Computed values

| Crystal | Symmetry | System | experiment | Functional | Remark | Calculated energy band gap [eV] |
|---|---|---|---|---|---|---|
| RbCrF6 | R-3 | - | - | HSEsol | - | 2.8 |
| CsNaHgS2 | I-4m2 | - | - | LDA+U | - | 0.9 |
| InGa4As5 | R3m | - | Ga0.8In0.2As (alloy, F-43m): band gap 1.13 eV (film, 300 K, direct, epitaxial single crystal on (100) GaAs, n = 1e17 to 1e18 cm-3, electroreflectance) | vdW-DF-cx | - | 0.0 |
| orthorhombic Pd2Co3La | Cmmm | -2% uniaxial strain along [010] | - | PBEsol+DMFT | - | 0.0 |
| hexagonal Pd2Ge | P-62m | - | - | HSE12 | - | 0.0 |
| monoclinic Mg4SrO5 | C2/m | - | - | HSE06 | - | 5.0 |
| Sr3GeO4 | Amm2 | - | - | GW (G₀W₀@PBE) | - | 3.2 |
| monoclinic AuAsS | Cm | - | - | HSE06+D3(BJ) | doubtful | 0.0 |
| rhombohedral InCdPS | R3m | - | - | LMBJ | - | 1.9 |
| orthorhombic SnIrCuS4 | Imma | - | - | DD-RSH-CAM | - | 1.7 |
| Sr3Ga3Ge2SbO14 | P321 | -1.5% biaxial strain in the (0001) plane | - | GW (G₀W₀@r²SCAN) | - | 5.7 |
| monoclinic LuSbI6 | C2 | +1% biaxial strain in the (001) plane | - | TPSS | - | 2.5 |
| Ga4AsSb3 | I-42m | - | GaAs0.25Sb0.75 (alloy, F-43m): band gap 0.68 eV (polycrystal, 300 K, optical) | r²SCAN-L | - | 0.3 |
| Na4RaP2 | R-3m | - | - | TASK | - | 2.5 |
| tetragonal CaMgGe2Al | I-4m2 | - | - | PBEsol | - | 0.0 |
| double perovskite ScAgCs2Br6 | - | - | - | HSEsol | - | 4.1 |
| KNaMg2P2 | P4mm | - | - | HSE06 | - | 2.2 |
| rhombohedral ordered Mg0.8Zn0.2S | R3m | on the lattice of Mg4ZnSe5 | - | r²SCAN+D4 | - | 2.7 |
| cubic InPtRhMn | F-43m | - | - | WC | - | 0.0 |
| trigonal AlGa2BP4 | P3m1 | +3% biaxial strain in the (10-10) plane, other dimensions held | - | LDA | - | 0.6 |
| trigonal ordered K0.5Li2.5Bi | P3m1 | - | - | SG4 | - | 0.0 |
| Ba2MnTeO6 | Fm-3m | -0.75% biaxial strain in the (001) plane | - | HSE06 | not the ground state | 2.2 |
| rhombohedral Bi2CaSrO6 | R3 | - | - | r2SCAN | - | 2.5 |
| CdHgMn2Te4 | P3m1 | - | - | AM05 | not the ground state | 0.0 |
| monoclinic Au2TlSb | Pm | - | - | HSE06 | - | 0.0 |
| trigonal RuV2 | P-3m1 | - | - | HSE06 | - | 0.0 |
| orthorhombic tantala (Ta2O5) | Pmmn | - | Ta2O5 (phase not stated): band gap 4.0 eV | HSE03 | - | 3.6 |
| tetragonal SnBe2SiAs4 | I-4 | +0.8% biaxial strain in the (110) plane | - | vdW-DF-cx | - | 0.5 |
| AgHg2TlSe2S2 | Cm | - | - | HSE06 | - | 0.0 |
| monoclinic InAlY2O6 | Cm | -1% biaxial strain in the (100) plane | - | HSE06 | - | 4.5 |
| CdGa2SiO6 | P-3m1 | - | - | LDA | - | 0.5 |
| orthorhombic PtBaAs2 | Cmcm | - | - | HSE06 | - | 0.0 |